Simulation summary

PBEsol gives interstitial-mechanism diffusion of B along the Σ5 (310)/[001] symmetric tilt grain boundary of RhAl (CsCl type) (remark: not checked against measurements) an energy change on moving the defect from bulk RhAl to the boundary (negative if energetically favourable) of -4.56 eV.